| formula | space group | system | functional | remark | result |
|---|---|---|---|---|---|
| intermetallic Ta2Ni5 | Ibam, No. 72 | - | r2SCAN | - | density of states N(E) averaged over approximately E_F ± 0.4 eV 0.807 states/eV per atom |
| gallium aluminum nitride Ga5AlN6 | C222, No. 21 | neutral F_i center, 24-atom cell | PBEsol | - | maximum host-atom displacement 0.133 Å |
| intermetallic HfPtGa6 | R-3m, No. 166 | Ta_Hf center, 12.5% Ta | PBEsol | - | density of states N(E) averaged over approximately E_F ± 0.4 eV 0.300 states/eV per atom |
| magnesium cobalt boride MgCo2B2 | I4/mmm, No. 139 | In_Mg center, 1 in 5 | r2SCAN | - | density of states N(E) averaged over approximately E_F ± 0.4 eV 0.244 states/eV per atom |
| barium bismuth arsenide BaBi2As | C2/m, No. 12 | - | GAM | - | density of states N(E) averaged over approximately E_F ± 0.4 eV 0.318 states/eV per atom |
| Cr3Si-type Mo3Pt | - | Co_Pt center, 1 in 8 | vdW-DF-cx | - | density of states N(E) averaged over approximately E_F ± 0.4 eV 1.055 states/eV per atom; spin polarisation near the Fermi level -4.09 %; total spin magnetic moment of the cell 1.262 μ_B; maximum spin magnetic moment on a single atom 0.922 μ_B |
| intermetallic TiTaMn | - | (110)-oriented slab, about 11 Å thick, with Fe for the outermost Mn | PBEsol | - | work function φ 4.33 eV |
| intermetallic FePt3Ga | C2/c, No. 15 | (010)-oriented surface, 14.5 Å film | HSEsol | - | work function φ 5.26 eV |
| intermetallic La3RhAg2In3 | P31m, No. 157 | neutral In_Ag center, 27-atom cell, from the pure elements | HSE06 | doubtful: it includes the strain energy of another functional's geometry | E_f -0.57 eV |
| intermetallic Ir4CuAl5 | P4/mmm, No. 123 | (110)-oriented surface, 4.2 Å film | r2SCAN+SOC | doubtful: it includes the strain energy of another functional's geometry | surface energy 2.09 J m-2 |
| Zr4TiC5 | R-3m | neutral Ti-on-Zr antisite (site 1 of 2), 30-atom cell, from the pure elements | PBEsol | - | E_f 0.43 eV |
| La4GeBiTe2 | P2/m | Hf substituting for La (next to 1 Bi, 2 Ge and 3 Te), 1 in 16 | rev-vdW-DF2 | - | density of states N(E) averaged over approximately E_F ± 0.4 eV 0.347 states/eV per atom |